Relaxed structures from a DFT study of interstitial N near the interface of amorphous HfO2 on amorphous InGaZn4O7

They can include metastable forms and reference structures, such as a clean host or a free molecule. Learned potentials proposed many of the starting structures, and made any amorphous part.

A periodic cell (Ga11Hf40In11NO157Zn44, charge +3), relaxed in r2SCAN:
264
Lattice="11 0 0 0 11 0 0 0 26.5684" pbc="T T T"
O 4.351 8.642 0.275
N 6.253 5.864 0.573
O 10.956 7.093 0.575
O 2.945 6.532 0.696
In 1.44 2.538 0.812
O 6.86 4.825 0.754
O 6.775 9.044 0.908
O 9.699 9.476 0.921
Zn 7.593 7.374 1.148
Zn 0.14 10.783 1.097
Zn 6.102 1.659 1.201
O 1.861 9.963 1.446
O 1.337 4.498 1.482
O 5.149 10.961 1.508
Zn 2.846 8.351 1.606
In 8.017 10.534 1.66
O 10.799 1.585 2.022
Zn 3.31 0.095 2.124
Zn 4.163 5.864 2.126
Zn 10.214 7.934 2.247
O 5.047 4.095 2.339
O 7.685 1.536 2.362
O 2.615 1.895 2.451
Zn 5.498 9.129 2.542
Ga 9.278 2.373 2.834
O 8.815 4.119 2.774
O 8.428 7.259 2.795
Zn 6.868 4.178 2.866
O 4.287 7.699 2.924
Zn 1.286 5.158 3.264
O 7.059 9.973 3.561
Zn 0.967 1.827 3.691
In 3.646 3.312 3.711
O 0.033 6.565 3.668
O 3.185 5.488 3.791
O 10.245 9.214 3.935
O 3.994 10.563 3.96
In 8.97 5.763 4.188
Zn 5.777 0.271 4.325
O 9.918 1.88 4.543
O 1.622 3.506 4.453
O 2.167 8.402 4.547
O 7.014 4.93 4.654
Ga 3.55 7.071 4.726
Zn 8.22 8.852 4.655
O 5.048 2.166 4.847
Ga 0.387 7.993 4.804
Zn 10.179 10.964 4.783
O 1.271 0.338 5.075
Ga 2.737 10.074 5.156
Zn 6.354 3.41 5.589
O 8.232 7.241 5.695
O 5.006 7.428 5.78
O 10.019 5.006 5.879
Zn 1.031 4.73 5.955
Zn 9.56 3.109 6.137
O 8.852 10.38 6.095
Zn 6.48 6.206 6.166
O 2.327 6.157 6.339
O 5.991 10.936 6.312
Ga 1.183 1.426 6.619
O 0.055 7.974 6.593
Zn 4.666 1.4 6.671
O 7.761 2.461 6.721
Zn 5.336 9.065 6.768
Ga 7.673 0.549 6.919
O 0.447 3.057 6.947
O 5.305 4.532 6.903
O 3.31 9.576 6.861
O 2.863 1.209 7.337
In 9.439 6.621 7.358
Zn 10.214 9.616 7.409
Zn 3.68 5.35 7.524
Zn 1.921 7.668 7.638
O 0.053 0.387 7.654
O 7.586 5.579 7.971
O 6.342 8.409 8.343
O 5.226 2.055 8.443
Ga 2.674 10.522 8.433
In 6.546 3.712 8.469
O 7.698 0.318 8.724
Zn 0.639 3.936 8.749
O 10.69 5.625 8.736
O 9.394 8.431 8.759
O 1.422 9.178 8.795
O 2.601 4.196 8.901
O 3.47 6.953 8.882
Zn 3.323 2.405 9.182
Ga 0.228 0.982 9.406
Zn 4.633 8.407 9.451
Zn 5.748 0.593 9.586
In 6.736 6.515 9.63
O 4.194 10.303 9.569
O 2.038 0.833 9.774
O 10.669 2.645 9.825
In 7.712 9.4 9.795
O 5.349 4.936 10.039
In 10.953 8.996 10.322
Zn 8.284 1.403 10.405
O 7.371 3.163 10.416
O 10.1 10.927 10.353
In 3.29 5.545 10.469
Ga 10.297 5.969 10.476
O 8.441 6.165 10.879
O 6.053 8.056 10.859
O 4.08 2.135 11.013
O 6.904 0.04 11.068
O 0.571 7.162 11.051
Zn 5.582 3.379 11.375
In 3.337 0.037 11.496
O 8.947 8.919 11.502
Zn 8.437 4.31 11.634
O 10.435 4.6 11.729
Zn 10.799 2.672 11.781
O 1.598 9.85 11.91
O 2.3 4.618 12.096
O 3.721 6.918 12.114
Zn 2.086 8.006 12.15
Zn 9.429 10.684 12.226
O 9.101 1.648 12.271
Zn 2.77 2.701 12.415
Zn 8.303 7.432 12.537
Ga 5.17 7.994 12.57
O 4.701 9.786 12.578
Zn 6.385 10.811 12.91
O 1.031 1.879 13.015
Zn 0.599 5.479 13.066
O 5.157 4.038 13.169
O 3.718 1.007 13.438
O 6.548 7.054 13.405
O 8.204 4.146 13.569
Zn 3.515 5.178 13.601
Zn 1.06 10.931 13.683
O 6.555 1.641 13.761
Ga 8.279 2.309 13.83
O 1.396 7.169 13.752
O 9.55 6.708 13.871
O 10.23 10.034 13.861
Zn 6.499 5.117 13.967
Zn 10.752 8.174 14.266
O 7.152 9.614 14.265
O 2.991 3.265 14.438
Zn 4.089 10.313 14.573
Hf 4.832 2.264 14.667
O 10.969 4.324 14.656
O 4.523 8.254 14.712
O 2.19 9.812 14.898
Hf 1.177 2.758 15.015
O 9.306 1.555 15.157
Hf 9.298 5.298 15.319
Hf 8.738 10.374 15.326
O 3.128 5.822 15.427
Hf 2.58 7.774 15.38
Hf 6.51 7.868 15.49
O 7.272 5.925 15.613
O 0.965 0.948 15.685
O 4.78 0.701 16.003
O 5.164 3.796 16.036
O 0.635 8.011 16.112
O 8.467 8.38 16.07
O 8.236 3.802 16.249
O 7.54 0.488 16.534
O 10.216 10.06 16.617
O 1.898 3.373 16.871
Hf 1.296 10.302 16.858
O 5.356 6.523 17.024
O 5.889 9.079 17.011
Hf 3.463 4.688 17.074
O 9.83 6.049 17.13
Hf 8.772 2.081 17.179
O 2.893 8.737 17.195
Hf 6.626 4.72 17.361
Hf 10.059 8.069 17.375
Hf 5.852 0.044 17.63
O 1.973 0.669 18.13
O 10.283 3.523 18.086
Hf 4.465 7.897 18.187
O 10.172 1.044 18.291
O 7.276 2.844 18.318
O 3.007 6.19 18.384
Hf 0.952 2.298 18.504
O 4.913 4.236 18.514
O 0.315 9.357 18.607
O 7.704 5.837 18.767
O 8.761 8.627 18.903
O 7.489 0.234 18.991
O 4.732 9.85 18.954
O 5.099 1.469 19.223
Hf 9.602 5.106 19.175
O 2.332 3.734 19.367
O 0.351 6.787 19.399
Hf 9.373 10.581 19.502
O 5.605 7.36 19.867
Hf 4.215 3.184 20.078
Hf 1.907 5.632 20.121
Hf 7.229 1.956 20.242
Hf 7.659 7.61 20.222
Hf 1.052 8.684 20.318
O 8.634 3.627 20.407
O 0.63 1.949 20.515
Hf 4.345 10.912 20.541
O 2.401 10.23 20.582
O 2.752 7.537 20.703
O 8.986 1.08 20.803
O 10.945 4.629 20.763
O 8.98 6.364 20.954
O 10.876 10.277 21.003
O 5.928 3.38 21.134
O 3.356 1.6 21.233
O 3.711 5.053 21.272
O 8.342 9.478 21.291
O 6.187 0.469 21.399
Hf 10.009 2.682 21.548
Hf 4.696 7.297 21.72
Hf 1.56 0.65 21.784
O 4.74 9.378 21.882
O 10.957 7.904 22.037
O 6.722 7.873 22.146
Hf 10.267 5.811 22.422
O 1.445 5.856 22.365
Hf 6.616 10.011 22.61
O 7.927 2.433 22.678
Hf 9.931 9.807 22.797
O 10.823 1.09 22.927
Hf 6.678 4.005 22.92
O 1.839 3.206 22.973
O 1.491 9.685 23.038
O 5.691 5.865 23.15
O 10.357 3.861 23.212
Hf 3.029 4.649 23.186
O 8.316 5.384 23.431
O 3.541 7.354 23.38
Hf 1.536 7.667 23.415
O 8.298 10.741 23.597
O 4.731 3.411 23.749
O 8.894 8.166 23.731
O 2.274 0.896 23.782
Hf 7.245 7.071 24.023
O 5.764 0.38 24.203
Hf 0.582 2.422 24.451
O 0.022 6.67 24.511
Hf 7.833 1.406 24.614
Hf 3.964 1.654 24.712
O 5.836 8.501 24.692
O 10.714 9.648 24.795
O 7.189 3.449 24.899
Zn 9.21 4.053 24.913
O 2.655 5.624 24.935
Hf 1.738 10.36 25.047
O 9.572 2.055 25.125
O 2.118 8.337 25.304
O 2.453 2.798 25.546
Hf 3.908 7.338 25.472
Zn 5.481 3.862 25.69
Hf 9.904 8.043 25.659
O 3.637 10.854 25.66
O 0.09 4.053 25.751
O 8.177 7 25.901
O 0.805 0.86 26.076
O 5.47 5.808 26.066
Hf 5.558 10.128 26.085
O 7.276 0.437 26.374
O 4.95 2.233 26.395
Hf 1.163 5.664 26.406

A periodic cell (Ga11Hf40In11NO157Zn44, charge +3), relaxed in r2SCAN:
264
Lattice="11 0 0 0 11 0 0 0 26.5684" pbc="T T T"
O 4.714 8.474 0.299
N 5.94 8.773 0.532
O 10.957 7.17 0.591
O 2.925 6.537 0.699
In 1.462 2.409 0.912
O 9.507 9.501 0.938
Zn 7.686 6.486 1.135
Zn 0.071 10.715 1.061
O 6.154 5.351 1.317
Zn 5.688 1.816 1.381
O 5.343 10.923 1.354
O 1.275 4.405 1.469
O 6.484 8.276 1.504
O 1.872 9.9 1.461
Zn 2.624 8.216 1.74
In 7.745 10.512 1.652
Zn 4.439 5.916 2.011
O 10.821 1.474 2.081
Zn 3.467 10.911 2.079
Zn 10.135 7.954 2.228
O 2.676 1.694 2.485
O 7.696 1.354 2.566
O 5.344 3.159 2.625
O 8.885 4.01 2.72
O 8.523 7.03 2.719
Zn 6.915 4.189 2.765
Ga 9.273 2.246 2.884
O 4.081 7.638 2.924
Zn 1.445 5.076 3.222
O 3.44 5.279 3.625
O 7.026 9.807 3.634
Zn 0.998 1.734 3.713
O 0.165 6.446 3.698
Zn 5.421 8.727 3.687
In 3.695 3.121 3.791
O 10.264 9.127 3.949
O 4.147 10.403 3.976
In 9.064 5.635 4.164
Zn 5.913 0.377 4.312
O 1.683 3.431 4.436
O 10.001 1.815 4.598
O 7.077 4.866 4.626
O 2.183 8.339 4.578
Ga 3.488 6.867 4.71
Ga 0.412 7.902 4.801
Zn 8.316 8.85 4.779
Zn 10.25 10.898 4.797
O 1.359 0.258 5.101
O 5.039 2.042 5.064
Ga 2.806 9.993 5.163
O 5.139 7.535 5.43
Zn 6.373 3.363 5.531
O 8.29 7.172 5.683
Zn 1.059 4.661 5.904
O 10.066 4.935 5.897
Zn 6.537 6.165 6.086
O 8.931 10.315 6.124
Zn 9.606 3.037 6.173
O 2.461 6.066 6.217
O 6.083 10.832 6.305
Ga 1.231 1.367 6.636
O 0.127 7.882 6.605
O 7.795 2.403 6.727
Zn 4.734 1.227 6.793
Zn 5.372 9.001 6.787
Ga 7.735 0.488 6.942
O 0.527 3.016 6.945
O 5.37 4.584 6.863
O 3.366 9.487 6.879
O 2.893 1.114 7.383
In 9.47 6.566 7.367
Zn 10.333 9.551 7.464
Zn 3.714 5.254 7.556
Zn 1.96 7.645 7.619
O 0.044 0.384 7.652
O 7.65 5.521 7.985
O 6.341 8.31 8.319
In 6.595 3.674 8.429
O 5.256 2.032 8.485
Ga 2.688 10.473 8.463
O 7.702 0.265 8.743
Zn 0.657 3.895 8.746
O 10.746 5.597 8.733
O 3.453 6.925 8.826
O 9.411 8.384 8.761
O 1.376 9.179 8.754
O 2.625 4.159 8.888
Zn 3.333 2.365 9.201
Ga 0.234 0.952 9.416
Zn 4.646 8.358 9.464
In 6.764 6.464 9.623
O 4.204 10.257 9.584
Zn 5.748 0.585 9.666
O 2.041 0.801 9.8
O 10.665 2.618 9.809
In 7.724 9.356 9.8
O 5.342 4.916 9.998
Zn 8.292 1.378 10.411
O 7.379 3.143 10.402
In 10.962 8.977 10.366
O 10.098 10.905 10.357
In 3.289 5.535 10.463
Ga 10.319 5.943 10.468
O 6.081 8.028 10.841
O 8.464 6.142 10.873
O 4.103 2.098 11.015
O 0.602 7.129 11.034
O 6.93 0.004 11.093
Zn 5.59 3.375 11.357
In 3.322 0.006 11.52
O 8.964 8.887 11.501
Zn 8.447 4.286 11.629
O 10.447 4.574 11.717
Zn 10.789 2.648 11.77
O 1.578 9.811 11.89
O 2.306 4.604 12.077
O 3.731 6.93 12.055
Zn 2.09 7.981 12.17
Zn 9.4 10.664 12.236
O 9.096 1.632 12.279
Zn 2.772 2.681 12.394
Zn 8.315 7.406 12.544
Ga 5.18 7.981 12.568
O 4.712 9.767 12.562
Zn 6.376 10.808 12.936
O 1.038 1.841 12.964
O 5.15 4.032 13.147
Zn 0.577 5.466 13.074
O 3.72 0.973 13.436
O 6.555 7.044 13.396
O 8.194 4.133 13.552
Zn 3.499 5.134 13.608
Zn 1.036 10.899 13.682
O 6.549 1.639 13.765
Ga 8.278 2.3 13.847
O 1.393 7.144 13.759
O 9.565 6.684 13.867
O 10.211 10.004 13.86
Zn 6.492 5.106 13.953
Zn 10.748 8.154 14.305
O 7.158 9.602 14.263
O 2.968 3.233 14.402
O 10.944 4.293 14.632
Zn 4.075 10.287 14.582
Hf 4.817 2.253 14.662
O 4.517 8.232 14.695
O 2.179 9.757 14.858
Hf 1.146 2.717 14.973
O 9.318 1.55 15.166
Hf 9.288 5.281 15.324
Hf 8.737 10.351 15.345
O 3.115 5.787 15.412
Hf 2.574 7.744 15.393
Hf 6.508 7.862 15.499
O 0.977 0.89 15.61
O 7.267 5.916 15.593
O 4.756 0.704 16
O 5.127 3.794 16.019
O 0.64 7.975 16.138
O 8.466 8.366 16.089
O 8.204 3.787 16.222
O 7.522 0.489 16.514
O 10.233 10.032 16.61
O 1.845 3.332 16.809
Hf 1.302 10.298 16.848
O 5.372 6.575 16.995
O 5.868 9.113 16.991
Hf 3.4 4.649 17.073
O 9.811 6.044 17.123
Hf 8.735 2.08 17.188
O 2.891 8.791 17.171
Hf 6.593 4.734 17.338
Hf 10.08 8.061 17.426
Hf 5.838 0.076 17.633
O 1.947 0.696 18.093
O 10.256 3.529 18.052
Hf 4.46 7.945 18.152
O 10.152 1.053 18.284
O 7.239 2.879 18.303
O 2.954 6.23 18.285
Hf 0.917 2.312 18.493
O 4.884 4.279 18.482
O 0.305 9.413 18.634
O 7.677 5.864 18.749
O 8.732 8.67 18.895
O 7.49 0.291 18.974
O 4.731 9.884 18.962
O 5.078 1.502 19.197
O 2.309 3.793 19.234
Hf 9.573 5.109 19.152
O 0.29 6.868 19.332
Hf 9.358 10.616 19.529
O 5.589 7.383 19.806
Hf 1.86 5.698 20.017
Hf 4.176 3.23 20.055
Hf 7.196 1.998 20.246
Hf 7.639 7.599 20.181
Hf 1.043 8.771 20.346
O 8.624 3.651 20.36
O 0.619 2.008 20.515
Hf 4.341 10.973 20.543
O 2.742 7.588 20.604
O 2.386 10.301 20.582
O 10.94 4.678 20.719
O 8.958 1.128 20.821
O 8.985 6.392 20.915
O 10.867 10.358 21.037
O 5.884 3.399 21.114
O 3.589 5.052 21.149
O 3.323 1.672 21.194
O 8.375 9.512 21.281
O 6.171 0.51 21.388
Hf 9.985 2.743 21.536
Hf 4.673 7.383 21.63
Hf 1.56 0.726 21.809
O 4.727 9.423 21.871
O 6.731 7.934 22.084
O 10.917 8.007 22.079
O 1.371 5.987 22.319
Hf 10.233 5.887 22.406
Hf 6.708 9.981 22.535
O 7.902 2.563 22.684
O 5.732 5.904 22.685
Hf 9.918 9.889 22.841
Hf 6.537 4.084 22.934
O 10.822 1.166 22.954
O 1.792 3.319 23.034
O 1.542 9.761 23.021
Hf 2.972 4.794 23.08
O 10.307 3.945 23.178
O 3.508 7.155 23.341
O 8.273 5.524 23.445
Hf 1.495 7.755 23.464
O 8.274 10.894 23.526
O 4.612 3.595 23.649
O 2.316 1.016 23.79
O 8.803 8.307 23.827
Hf 7.089 7.102 24.051
O 5.696 0.847 24.216
O 6.036 9.008 24.41
Hf 0.497 2.531 24.48
O 10.995 6.787 24.536
Hf 7.81 1.561 24.565
Hf 3.911 2.044 24.783
O 10.794 9.662 24.801
O 7.152 3.597 24.949
Zn 9.099 4.206 24.861
O 2.466 5.612 24.945
Hf 1.806 10.475 25.012
O 9.545 2.142 25.133
O 2.36 8.503 25.248
O 5.586 6.199 25.291
Hf 3.811 7.048 25.45
O 2.28 2.933 25.647
O 10.888 4.195 25.714
Hf 9.816 8.121 25.666
Hf 5.56 10.508 25.724
O 3.632 0.112 25.768
O 8.123 7.042 25.944
O 0.769 0.857 26.107
Zn 5.854 4.381 26.196
O 7.345 0.336 26.26
O 4.972 2.647 26.363
Hf 1.032 5.619 26.447

A periodic cell (Ga11Hf40In11NO157Zn44, net moment 1 μB), relaxed in r2SCAN:
264
Lattice="11 0 0 0 11 0 0 0 26.5684" pbc="T T T"
O 4.452 8.605 0.254
N 5.189 7.448 0.494
O 10.874 7.109 0.564
O 2.8 6.544 0.735
In 1.462 2.498 0.851
O 6.87 9.152 0.895
O 9.739 9.521 0.853
Zn 7.223 7.16 1.107
Zn 0.206 10.758 1.052
O 6.253 5.378 1.323
Zn 5.915 1.8 1.411
O 1.233 4.454 1.483
O 5.156 10.996 1.516
O 1.884 9.938 1.559
In 8.08 10.616 1.608
Zn 2.71 8.275 1.68
O 10.88 1.546 2.039
Zn 4.528 6.07 1.984
Zn 3.339 0.069 2.172
Zn 10.095 7.944 2.173
O 7.842 1.504 2.355
O 2.636 1.869 2.481
Zn 5.578 9.197 2.531
O 5.46 3.147 2.676
O 8.976 4.146 2.709
Zn 6.992 4.278 2.715
Ga 9.365 2.388 2.808
O 8.358 7.285 2.778
O 4.253 7.849 2.947
Zn 1.487 5.194 3.2
O 3.485 5.434 3.576
O 0.115 6.532 3.634
O 7.065 10.018 3.6
Zn 1.02 1.845 3.731
In 3.75 3.227 3.743
O 10.244 9.194 3.903
O 4.007 10.603 4.025
In 9.041 5.748 4.12
Zn 5.796 0.291 4.399
O 1.737 3.552 4.436
O 10.005 1.893 4.544
O 2.188 8.367 4.55
Zn 8.195 8.726 4.473
O 7.116 4.877 4.638
Ga 3.621 7.031 4.646
Zn 10.152 10.953 4.735
Ga 0.397 7.979 4.753
O 1.284 0.304 5.102
O 5.009 2.075 5.084
Ga 2.751 10.036 5.168
Zn 6.365 3.367 5.475
O 8.284 7.222 5.672
O 5.061 7.378 5.744
Zn 1.059 4.714 5.904
O 10.065 4.992 5.863
Zn 9.573 3.1 6.113
Zn 6.545 6.144 6.105
O 8.904 10.399 6.114
O 2.417 6.117 6.233
O 6.021 10.854 6.399
Ga 1.187 1.37 6.646
O 0.108 7.954 6.566
O 7.784 2.434 6.738
Zn 5.383 8.995 6.745
Zn 4.68 1.299 6.801
Ga 7.704 0.516 6.946
O 0.483 3.025 6.924
O 5.36 4.516 6.884
O 3.297 9.492 6.885
In 9.478 6.596 7.328
O 2.852 1.137 7.414
Zn 10.222 9.582 7.379
Zn 3.726 5.323 7.485
Zn 2.01 7.697 7.535
O 0.09 0.335 7.707
O 7.64 5.543 7.971
In 6.596 3.665 8.415
O 6.36 8.358 8.354
O 5.24 2.034 8.521
Ga 2.668 10.476 8.471
Zn 0.653 3.904 8.718
O 10.697 5.588 8.732
O 7.712 0.288 8.759
O 3.491 6.922 8.837
O 9.415 8.404 8.752
O 1.448 9.117 8.824
O 2.617 4.169 8.878
Zn 3.321 2.378 9.214
Ga 0.24 0.946 9.448
Zn 4.643 8.373 9.453
Zn 5.75 0.559 9.64
In 6.743 6.476 9.606
O 4.199 10.266 9.594
O 2.043 0.794 9.841
O 10.681 2.621 9.812
In 7.718 9.36 9.8
O 5.348 4.914 10.024
In 10.957 8.959 10.322
Zn 8.27 1.372 10.431
O 7.372 3.139 10.406
In 3.291 5.532 10.445
O 10.108 10.896 10.391
Ga 10.287 5.931 10.466
O 8.435 6.138 10.877
O 6.054 8.008 10.861
O 4.079 2.113 11.042
O 0.55 7.121 11.071
O 6.91 10.996 11.103
Zn 5.575 3.377 11.359
O 8.944 8.877 11.5
In 3.323 10.997 11.531
Zn 8.415 4.287 11.639
O 10.414 4.567 11.723
Zn 10.763 2.643 11.772
O 1.579 9.8 11.918
O 2.283 4.608 12.067
O 3.71 6.904 12.088
Zn 2.067 7.964 12.18
Zn 9.409 10.642 12.249
O 9.078 1.614 12.295
Zn 2.736 2.681 12.386
Zn 8.3 7.399 12.55
Ga 5.165 7.958 12.578
O 4.706 9.748 12.582
Zn 6.37 10.79 12.948
O 1.014 1.827 12.957
Zn 0.56 5.457 13.069
O 5.136 4.025 13.161
O 6.547 7.031 13.416
O 3.701 0.942 13.458
O 8.172 4.114 13.559
Zn 3.474 5.127 13.612
Zn 1.041 10.869 13.686
O 6.532 1.625 13.782
O 1.385 7.121 13.778
Ga 8.263 2.283 13.868
O 9.546 6.668 13.879
O 10.204 9.977 13.875
Zn 6.472 5.092 13.979
Zn 10.741 8.128 14.332
O 7.159 9.591 14.276
O 2.941 3.214 14.378
O 10.924 4.271 14.625
Zn 4.071 10.266 14.601
Hf 4.793 2.243 14.674
O 4.511 8.208 14.713
O 2.178 9.722 14.874
Hf 1.126 2.693 14.974
O 9.312 1.53 15.179
Hf 9.273 5.258 15.338
O 3.099 5.756 15.437
Hf 2.573 7.713 15.422
Hf 8.736 10.331 15.368
Hf 6.503 7.845 15.525
O 0.973 0.854 15.587
O 7.258 5.894 15.609
O 4.754 0.694 16.014
O 5.09 3.768 16.035
O 8.459 8.349 16.111
O 8.188 3.756 16.224
O 0.637 7.947 16.156
O 7.524 0.468 16.536
O 10.236 10.002 16.623
O 1.828 3.306 16.794
Hf 1.299 10.273 16.857
O 5.375 6.569 17.011
O 5.862 9.109 16.998
Hf 3.378 4.63 17.124
O 9.809 6.025 17.118
Hf 8.723 2.066 17.225
O 2.894 8.774 17.187
Hf 6.595 4.711 17.376
Hf 10.083 8.031 17.464
Hf 5.836 0.076 17.662
O 1.936 0.692 18.07
O 10.245 3.514 18.052
Hf 4.468 7.927 18.181
O 10.145 1.03 18.298
O 7.233 2.855 18.33
O 2.965 6.225 18.316
Hf 0.901 2.299 18.503
O 4.88 4.263 18.501
O 0.317 9.383 18.64
O 7.678 5.796 18.74
O 8.735 8.645 18.925
O 7.491 0.281 19.004
O 4.725 9.877 18.963
O 5.083 1.477 19.205
O 2.307 3.79 19.198
Hf 9.56 5.104 19.18
O 0.27 6.83 19.315
Hf 9.348 10.594 19.566
O 5.633 7.445 19.823
Hf 4.181 3.214 20.087
Hf 1.831 5.652 20.081
Hf 7.202 1.981 20.322
Hf 7.651 7.68 20.321
O 8.652 3.617 20.366
Hf 1.059 8.753 20.364
O 0.63 1.983 20.509
O 2.385 10.293 20.533
O 2.736 7.548 20.624
Hf 4.346 10.953 20.557
O 10.944 4.657 20.731
O 8.978 1.102 20.858
O 8.971 6.384 20.948
O 10.875 10.325 21.049
O 5.879 3.377 21.119
O 3.321 1.647 21.177
O 3.54 4.964 21.182
O 8.354 9.495 21.288
O 6.158 0.494 21.43
Hf 10.016 2.729 21.558
Hf 4.675 7.37 21.65
Hf 1.577 0.689 21.823
O 4.671 9.439 21.923
O 10.951 7.97 22.062
O 6.683 8.015 22.195
O 1.379 5.919 22.338
O 5.815 5.854 22.418
Hf 10.208 5.882 22.48
O 7.835 2.537 22.655
Hf 6.561 10.046 22.747
Hf 9.877 9.837 22.835
O 10.847 1.129 22.939
O 1.738 3.251 22.972
Hf 6.515 4.082 22.988
O 1.675 9.696 22.977
Hf 2.959 4.685 23.145
O 10.296 3.923 23.194
O 3.552 7.115 23.332
O 8.283 5.478 23.474
Hf 1.538 7.701 23.453
O 4.609 3.451 23.614
O 8.283 10.845 23.579
O 2.375 0.971 23.771
O 8.849 8.229 23.768
Hf 7.091 7.06 24.084
O 5.759 0.578 24.239
Hf 0.557 2.441 24.48
O 10.979 6.714 24.51
Hf 7.797 1.529 24.612
O 6.04 8.877 24.573
O 10.832 9.607 24.711
Hf 4.052 1.877 24.85
Zn 9.152 4.13 24.899
O 7.209 3.542 24.973
O 2.476 5.572 24.953
O 5.567 5.891 24.982
Hf 1.879 10.402 24.976
O 9.582 2.062 25.096
O 2.272 8.397 25.242
Hf 3.877 7.021 25.493
O 2.396 2.853 25.598
Hf 9.814 8.095 25.644
O 10.983 4.073 25.736
O 3.706 10.966 25.75
O 8.118 7.039 25.915
O 0.849 0.827 26.054
Hf 5.663 10.284 26.066
O 7.294 0.538 26.347
Zn 5.94 4.365 26.252
O 5.082 2.583 26.379
Hf 1.031 5.641 26.433
